formula, space group, method, remark, highest Γ-point phonon frequency [1/cm]
ordered NiGe0.5Si0.5, No. 31, PET-OMat-S (machine-learned potential), without LO-TO splitting, 384